First-principles data

At the rev-vdW-DF2 level, H2O adsorbed on Si/Ti-terminated Ti5Si3(0001) (remark: this method missed its lab check on binding energies; the program warned about an electronic state) shows a Gibbs adsorption energy within the harmonic approximation at 200 °C and 10 Pa of 0.19 eV, a Gibbs adsorption energy within the harmonic approximation at 300 °C and 10 Pa of 0.40 eV and a Gibbs adsorption energy within the harmonic approximation at 400 °C and 10 Pa of 0.61 eV.

At the optB88-vdW//rev-vdW-DF2 level, adsorbed CHCCHCCO on Rh(100) (remark: the same calculation in rev-vdW-DF2 missed its lab check on binding energies) shows a Gibbs adsorption energy within the harmonic approximation at 200 °C and 10 Pa of -4.06 eV, a Gibbs adsorption energy within the harmonic approximation at 300 °C and 10 Pa of -3.73 eV and a Gibbs adsorption energy within the harmonic approximation at 400 °C and 10 Pa of -3.41 eV.